DFT results

DFT-HSE06 gives a (100) slab of ordered Zr₀.₅Ti₀.₅Sb (No. 4) (film thickness 11.0 Å) an electronic DOS in a window of about ±0.2 eV centered on the Fermi energy of 0.403 states/eV per atom.

MACE-MPA-0 (machine-learned potential) predicts that CuSbSe (No. 62) (remark: without LO-TO splitting) has a highest phonon wavenumber at q = 0 (without LO–TO splitting) of 192 cm⁻¹.

HSE06+D3(BJ) gives a 2D sheet of V₂CAs₂ (No. 166) (number of layers: 1) a workfunction of 5.1 eV.

MACE-MPA-0 (machine-learned potential) gives a (001) slab of YWN₂ (No. 62) (film thickness 5.2 Å) a surface energy of 1.8 J m-2.